Computed values

Within r2SCAN, rhombohedral Li2NbO6Ta [#146] is found to have a compressive thermal stress along a per unit temperature rise in a fixed cell at room temperature of 4.6 MPa/K, a thermal pressure slope ∂P_th/∂T along b at room temperature of 4.6 MPa/K and a ∂P_c/∂T at constant strain at room temperature of 3.4 MPa/K. hexagonal BFeTa [#189] was studied in r2SCAN, where its compressive thermal stress along a per unit temperature rise in a fixed cell at room temperature equals 4.5 MPa/K, its thermal pressure slope ∂P_th/∂T along b at room temperature equals 4.5 MPa/K and its ∂P_c/∂T at constant strain at room temperature equals 4.7 MPa/K. Within r2SCAN, tetragonal CSi3 [#115] is found to have a compressive thermal stress along a per unit temperature rise in a fixed cell at room temperature of 1.1 MPa/K, a thermal pressure slope ∂P_th/∂T along b at room temperature of 1.1 MPa/K and a ∂P_c/∂T at constant strain at room temperature of 1.4 MPa/K. Mn3WO6 [R-3] was studied in r2SCAN+U, where its compressive thermal stress along a per unit temperature rise in a fixed cell at room temperature equals 4.6 MPa/K, its thermal pressure slope ∂P_th/∂T along b at room temperature equals 4.6 MPa/K and its ∂P_c/∂T at constant strain at room temperature equals 4.6 MPa/K. tetragonal GeSbZr [#129] was studied in r2SCAN, where its compressive thermal stress along a per unit temperature rise in a fixed cell at room temperature equals 3.5 MPa/K, its thermal pressure slope ∂P_th/∂T along b at room temperature equals 3.5 MPa/K and its ∂P_c/∂T at constant strain at room temperature equals 2.8 MPa/K. Within r2SCAN, karrooite (magnesium dititanate) is found to have a compressive thermal stress along a per unit temperature rise in a fixed cell at room temperature of 3.4 MPa/K, a thermal pressure slope ∂P_th/∂T along b at room temperature of 3.6 MPa/K and a ∂P_c/∂T at constant strain at room temperature of 3.7 MPa/K. Within r2SCAN, orthorhombic BaLu2O4 [#62] is found to have a compressive thermal stress along a per unit temperature rise in a fixed cell at room temperature of 3.6 MPa/K, a thermal pressure slope ∂P_th/∂T along b at room temperature of 3.8 MPa/K and a ∂P_c/∂T at constant strain at room temperature of 3.5 MPa/K. tetragonal As2Ni4Y [#136] was studied in r2SCAN, where its compressive thermal stress along a per unit temperature rise in a fixed cell at room temperature equals 5.7 MPa/K, its thermal pressure slope ∂P_th/∂T along b at room temperature equals 5.7 MPa/K and its ∂P_c/∂T at constant strain at room temperature equals 6.4 MPa/K. chalcopyrite cadmium silicon phosphide was studied in r2SCAN, where its compressive thermal stress along a per unit temperature rise in a fixed cell at room temperature equals 1.4 MPa/K, its thermal pressure slope ∂P_th/∂T along b at room temperature equals 1.4 MPa/K and its ∂P_c/∂T at constant strain at room temperature equals 0.98 MPa/K. CuAu-I-type MnPd was studied in r2SCAN, where its compressive thermal stress along a per unit temperature rise in a fixed cell at room temperature equals 5.3 MPa/K, its thermal pressure slope ∂P_th/∂T along b at room temperature equals 5.3 MPa/K and its ∂P_c/∂T at constant strain at room temperature equals 4.9 MPa/K. tetragonal MgO4Ti2 [#88] was studied in r2SCAN+U, where its compressive thermal stress along a per unit temperature rise in a fixed cell at room temperature equals 2.6 MPa/K, its thermal pressure slope ∂P_th/∂T along b at room temperature equals 2.6 MPa/K and its ∂P_c/∂T at constant strain at room temperature equals 2.4 MPa/K. Within r2SCAN+rVV10, Cd3Te2S [P3m1] is found to have a compressive thermal stress along a per unit temperature rise in a fixed cell at room temperature of 0.61 MPa/K, a thermal pressure slope ∂P_th/∂T along b at room temperature of 0.61 MPa/K and a ∂P_c/∂T at constant strain at room temperature of 0.47 MPa/K. Within r2SCAN+rVV10, rhombohedral Bi3SbTe6 [#166] is found to have a compressive thermal stress along a per unit temperature rise in a fixed cell at room temperature of 1.5 MPa/K, a thermal pressure slope ∂P_th/∂T along b at room temperature of 1.5 MPa/K and a ∂P_c/∂T at constant strain at room temperature of 0.99 MPa/K. Sn7GeO16 [Immm] was studied in r2SCAN, where its compressive thermal stress along a per unit temperature rise in a fixed cell at room temperature equals 2.2 MPa/K, its thermal pressure slope ∂P_th/∂T along b at room temperature equals 2.3 MPa/K and its ∂P_c/∂T at constant strain at room temperature equals 2.8 MPa/K. Within r2SCAN, θ-copper dialuminide is found to have a compressive thermal stress along a per unit temperature rise in a fixed cell at room temperature of 4.7 MPa/K, a thermal pressure slope ∂P_th/∂T along b at room temperature of 4.7 MPa/K and a ∂P_c/∂T at constant strain at room temperature of 5.2 MPa/K. tetragonal diplatinum silicide was studied in r2SCAN, where its compressive thermal stress along a per unit temperature rise in a fixed cell at room temperature equals 5.3 MPa/K, its thermal pressure slope ∂P_th/∂T along b at room temperature equals 5.3 MPa/K and its ∂P_c/∂T at constant strain at room temperature equals 5.5 MPa/K. Within r2SCAN, tetragonal AsMgPt5 [#123] is found to have a compressive thermal stress along a per unit temperature rise in a fixed cell at room temperature of 5.8 MPa/K, a thermal pressure slope ∂P_th/∂T along b at room temperature of 5.8 MPa/K and a ∂P_c/∂T at constant strain at room temperature of 6.0 MPa/K. tetragonal Ag2AlBSe4 [#82] was studied in r2SCAN, where its compressive thermal stress along a per unit temperature rise in a fixed cell at room temperature equals 1.9 MPa/K, its thermal pressure slope ∂P_th/∂T along b at room temperature equals 1.9 MPa/K and its ∂P_c/∂T at constant strain at room temperature equals 1.0 MPa/K. YCo12B6 [R-3m] was studied in r2SCAN, where its compressive thermal stress along a per unit temperature rise in a fixed cell at room temperature equals 6.4 MPa/K, its thermal pressure slope ∂P_th/∂T along b at room temperature equals 6.4 MPa/K and its ∂P_c/∂T at constant strain at room temperature equals 4.9 MPa/K. Within r2SCAN, orthorhombic YBCO6.5 (Ba4Y2Cu6O13) [#47] is found to have a compressive thermal stress along a per unit temperature rise in a fixed cell at room temperature of 4.0 MPa/K, a thermal pressure slope ∂P_th/∂T along b at room temperature of 4.5 MPa/K and a ∂P_c/∂T at constant strain at room temperature of 4.2 MPa/K. Within r2SCAN, delafossite CuGaO2 [R-3m] is found to have a compressive thermal stress along a per unit temperature rise in a fixed cell at room temperature of 3.4 MPa/K, a thermal pressure slope ∂P_th/∂T along b at room temperature of 3.4 MPa/K and a ∂P_c/∂T at constant strain at room temperature of 3.2 MPa/K. Within r2SCAN, MnP-type palladium monosilicide [#62] is found to have a compressive thermal stress along a per unit temperature rise in a fixed cell at room temperature of 5.1 MPa/K, a thermal pressure slope ∂P_th/∂T along b at room temperature of 3.9 MPa/K and a ∂P_c/∂T at constant strain at room temperature of 6.0 MPa/K. w-aluminum nitride was studied in r2SCAN, where its compressive thermal stress along a per unit temperature rise in a fixed cell at room temperature equals 2.1 MPa/K, its thermal pressure slope ∂P_th/∂T along b at room temperature equals 2.1 MPa/K and its ∂P_c/∂T at constant strain at room temperature equals 1.6 MPa/K. ZnAl2Se4 [I-4] was studied in r2SCAN, where its compressive thermal stress along a per unit temperature rise in a fixed cell at room temperature equals 1.1 MPa/K, its thermal pressure slope ∂P_th/∂T along b at room temperature equals 1.1 MPa/K and its ∂P_c/∂T at constant strain at room temperature equals 1.1 MPa/K.